First-principles data

[r²SCAN+U] triclinic Ba6Co5O15 (P1, No. 1): nearest neighbours (Co–O) = 1.82 Å, nearest neighbours (Ba–O) = 2.57 Å
[DFT (r2SCAN)] orthorhombic MgZrIr (Pnma, No. 62): nearest neighbours (Mg–Ir) = 2.66 Å, nearest neighbours (Zr–Ir) = 2.69 Å
[DFT (r2SCAN)] Y2GaSi2 (Immm): nearest neighbours (Si–Si) = 2.39 Å, nearest neighbours (Ga–Si) = 2.67 Å, nearest neighbours (Y–Si) = 3.00 Å
[DFT (r2SCAN)] trigonal Tc8N (P-3m1, No. 164): nearest neighbours (Tc–N) = 2.04 Å, nearest neighbours (Tc–Tc) = 2.64 Å